Formula & Symmetry & Case & Theory & Remark & Calculated E_g^dir [eV] & lab value \\
\hline
AsI₃ & R3̄ & - & B3LYP & it relaxed far from the starting structure & 3.68 & - \\
pyrophanite (MnTiO3) & R-3 & on the r2SCAN+U structure & LC-ωPBE & - & 8.95 & - \\
Hg₃AsS₄Cl & P6₃mc & - & SCAN & - & 2.09 & - \\
Tl6SI4 & P4/mnc & - & PBE & - & 1.83 & band gap = 2.1 eV \\
gadolinium gallium garnet (Ga₅Gd₃O₁₂) & - & - & rVV10 & - & 2.91 & band gap = 5.7 eV (garnet, 298 K) \\
Ta₂K₃AsSe₁₁ & Cc & r2SCAN+rVV10 optimized structure & DD-r²SCANH with spin-orbit coupling & - & 2.25 & - \\
K₃B₆O₁₀Br & R3m & - & BEEF-vdW & - & 5.32 & - \\
AlCl₃ & C2/m & - & LDA & - & 5.00 & - \\